DFT results

- Ga2AsN in Cm: r2SCAN+rVV10 enthalpy of mixing ΔH_mix from the P63mc end members GaN and GaAs 196.8 meV atom⁻¹